{"formula": "MnCoAlSi", "sg": "F-43m", "case": "(110) surface, 5.9 Å film", "xc": "PBEsol", "remark": "doubtful", "surface energy per unit area [J m⁻²]": 2.35}
{"formula": "BaLi2GeS4", "sg": "I-42m", "case": "(100) surface, 16.7 Å film", "xc": "r²SCAN+D3(BJ)", "remark": "doubtful: it includes the strain energy of another functional's geometry", "surface energy per unit area [J m⁻²]": 0.63}
{"formula": "monoclinic CoNiGeSi (1 0 0) surface", "sg": "P21, no. 4", "case": "13.7 Å film", "xc": "PBE", "surface energy per unit area [J m⁻²]": 0.84}
{"formula": "orthorhombic AuGa (0 0 1) surface", "sg": "Pnma, no. 62", "case": "9.4 Å film", "xc": "PBEsol+D3", "remark": "doubtful: it includes the strain energy of another functional's geometry", "surface energy per unit area [J m⁻²]": 1.52}
{"formula": "B20 CoSi", "sg": "P213", "case": "(001) surface, 8.9 Å film", "xc": "RPBE", "remark": "doubtful: it includes the strain energy of another functional's geometry", "surface energy per unit area [J m⁻²]": 1.72}
{"formula": "tetragonal CaMnSi (1 0 0) surface", "sg": "P4/nmm, no. 129", "case": "7.9 Å film", "xc": "SevenNet-0 (machine-learned potential)", "surface energy per unit area [J m⁻²]": 0.92}
{"formula": "rhombohedral InGaAsSb (11-20) surface", "sg": "R3m, no. 160", "case": "8.5 Å film", "xc": "WC", "remark": "doubtful: it includes the strain energy of another functional's geometry", "surface energy per unit area [J m⁻²]": 0.38}
{"formula": "tetragonal SrCaTi2O6 (1 0 0) surface", "sg": "I-42m, no. 121", "case": "5.4 Å film", "xc": "MACE-MPA-0 (machine-learned potential)", "surface energy per unit area [J m⁻²]": 0.75}
{"formula": "AgCuAl2", "sg": "R3m", "case": "(11-20) surface, 8.6 Å film", "xc": "PBEsol", "remark": "doubtful: it includes the strain energy of another functional's geometry", "surface energy per unit area [J m⁻²]": 1.33}
{"formula": "orthorhombic TiNbO4 (1 0 0) surface", "sg": "Cmmm, no. 65", "case": "13.2 Å film", "xc": "vdW-DF-cx", "surface energy per unit area [J m⁻²]": 0.96}
{"formula": "orthorhombic ZrPtSi2 (1 0 0) surface", "sg": "Pmn21, no. 31", "case": "12.3 Å film", "xc": "PBE", "surface energy per unit area [J m⁻²]": 1.12}
{"formula": "orthorhombic TiMoCo (0 1 0) surface", "sg": "Ima2, no. 46", "case": "11.7 Å film", "xc": "LDA", "remark": "doubtful: it includes the strain energy of another functional's geometry", "surface energy per unit area [J m⁻²]": 3.01}
{"formula": "rock salt PbS (0 0 1) surface", "case": "9.0 Å film", "xc": "r²SCAN+rVV10", "surface energy per unit area [J m⁻²]": 0.43}
{"formula": "cubic CaF2 (1 1 1) surface", "sg": "Fm-3m, no. 225", "case": "12.5 Å film", "xc": "PBE", "surface energy per unit area [J m⁻²]": 0.37, "measured": "surface energy 0.45 J/m² (single crystal, (111) face, low temperature, cleavage)"}
{"formula": "trigonal Si5C (11-20) surface", "sg": "P3m1, no. 156", "case": "7.2 Å film", "xc": "PBEsol", "remark": "doubtful: it includes the strain energy of another functional's geometry", "surface energy per unit area [J m⁻²]": 1.10}
{"formula": "rock salt ScBi (1 1 0) surface", "sg": "Fm-3m, no. 225", "case": "8.4 Å film", "xc": "revPBE", "remark": "doubtful: it includes the strain energy of another functional's geometry", "surface energy per unit area [J m⁻²]": 0.77}
{"formula": "monoclinic Ga2Al2SiO8 (0 0 1) surface", "sg": "C2/m, no. 12", "case": "22.3 Å film", "xc": "LDA", "remark": "doubtful: it includes the strain energy of another functional's geometry", "surface energy per unit area [J m⁻²]": 2.04}
{"formula": "Y2ScGaN4", "sg": "Cm", "case": "(010) surface, 4.9 Å film", "xc": "PW91", "remark": "doubtful: it includes the strain energy of another functional's geometry", "surface energy per unit area [J m⁻²]": 2.31}
{"formula": "BaNi2As2", "sg": "C2/m", "case": "(001) surface, 7.8 Å film", "xc": "optB88-vdW", "surface energy per unit area [J m⁻²]": 0.74}
{"formula": "orthorhombic AuCuSn2 (0 1 0) surface", "sg": "Imm2, no. 44", "case": "10.5 Å film", "xc": "PET-OMat-S (machine-learned potential)", "surface energy per unit area [J m⁻²]": 0.87}
{"formula": "Cu2ZrP2", "sg": "P-3m1", "case": "(0001) surface, 18.2 Å film", "xc": "vdW-DF-C09", "remark": "doubtful: it includes the strain energy of another functional's geometry", "surface energy per unit area [J m⁻²]": 1.18}
{"formula": "ZB InP (1 1 0) surface", "case": "12.4 Å film", "xc": "Vashishta (force field)", "surface energy per unit area [J m⁻²]": 0.60, "measured": "surface energy 0.86 J/m² (single crystal, (110) face, indentation bend fracture)"}
{"formula": "rhombohedral Hf4C3N (11-20) surface", "sg": "R-3m, no. 166", "case": "8.2 Å film", "xc": "PBEsol", "remark": "doubtful: it includes the strain energy of another functional's geometry", "surface energy per unit area [J m⁻²]": 3.78}
{"formula": "trigonal CdHgSSe (11-20) surface", "sg": "P3m1, no. 156", "case": "4.2 Å film", "xc": "PET-MAD-S 1.6 (machine-learned potential)", "surface energy per unit area [J m⁻²]": 0.24}